DFT results

CsK2I2Br in Cmmm by r2SCAN => mean I–neighbor distance (6 nearest neighbors) 3.647 Å